Calculated properties

formula & symmetry & system & functional & remark & result \\
\hline
monoclinic ZrO2 & P21/c & Cl on O's site next to Y on Zr's site, charge +1, spin 1/2, on the O site with 3 Zr at a mean 2.09 Å, about C1 symmetry, nucleus: Zr with 6 O at 2.02 to 2.30 Å and 1 Cl at 2.47 Å, 2.3 Å from the atom with the most spin & HSE06 & this charge is never the stable one & quadrupole coupling eQVzz/h of ⁹¹Zr 52.7 MHz; field-gradient asymmetry η 0.80; net spin on the atom (in its Voronoi cell) -0.008 electrons; net s spin on the atom (in its PAW sphere) -0.001 electrons; net d spin on the atom (in its PAW sphere) -0.005 electrons \\
ordered Hf$_{0.5}$Zr$_{0.5}$O$_2$ & Pc & S at the O position, polar orthorhombic phase, Hf and Zr in alternate (001) planes, charge -1, spin 1/2, on the O site with 1 Hf and 2 Zr at a mean 2.11 Å, about C1 symmetry, nucleus: Zr with 7 O at 2.09 to 2.22 Å, 3.19 Å from the atom with the most spin & PBEsol on HSE06 geometries & not checked against measurements & quadrupole coupling eQVzz/h of ⁹¹Zr 12.4 MHz \\